Task: estimate the RPBE + transition-state theory with a kT/h prefactor result for threefold-coordinated Si with back bonds to one Ge, one O and one Si near the interface of HfO2/SiO2 on Si-strained Si0.75Ge0.25(001) (0.6 Å into the Si0.75Ge0.25 from interface 1, the upper (001) face of Si0.75Ge0.25 against SiO2, total charge 0, reaction: Si• + H2S → Si-SH + H) (remark: one path at one site in one model; the released atom ends up bonded, not free; more than one step, with one saddle converged; not checked against measurements).
Answer: log10 of the zero-point-energy-corrected forward reaction frequency in Hz (s⁻¹) at 125 °C 10.7, log10 of the zero-point-energy-corrected forward reaction frequency in Hz (s⁻¹) at 400 °C 11.9, log10 of the ZPE-corrected reverse rate constant in s⁻¹ at 125 °C 8.7 and log10 of the ZPE-corrected reverse rate constant in s⁻¹ at 400 °C 10.6